Calculated properties

We ran r²SCAN on the P42/mnm phase of SnO₂ containing 1.7×10²¹ niobium atoms per cm³ in place of 6.25% of its tin atoms (neutral dopants on a regular lattice, r2SCAN cell of the dopant-free crystal, SOC off) (remark: not checked against measurements; dopant states pin the Fermi level, so the carrier count is an estimate) and found that its Nb contribution to the conduction band minimum is 1.8 % and its conduction-band-edge spin splitting ΔEc (minority − majority) is 0.023 eV.
When β-Ga2O3 (C2/m) with Nb on 4.17% of the Ga sites (1.6×10²¹ cm⁻³) (periodic array of neutral dopants, site beside 6 O, at the undoped r2SCAN lattice, site symmetry m, no spin-orbit coupling) is calculated with LAK on r²SCAN geometries (remark: not checked against measurements; dopant states pin the Fermi level, so the carrier count is an estimate), the Nb contribution to the conduction band minimum is 14 % and the conduction-band-edge spin splitting ΔEc (minority − majority) is -0.026 eV.
When InGaZnO₄:Nb (R3m, 25% substitution on the Ga site, [Nb] = 3.1×10²¹ cm⁻³) (crystalline, Ga and Zn in distinct layers, ordered neutral dopants, lattice constants fixed at pristine r2SCAN values, dopant site symmetry m, SOC neglected) is calculated with TASK on r²SCAN geometries (remark: not checked against measurements; another form is close in energy, and other methods may prefer it; its carriers are neither clearly free nor bound), the Nb contribution to the conduction band minimum is 3.5 % and the conduction-band-edge spin splitting ΔEc (minority − majority) is 0.282 eV.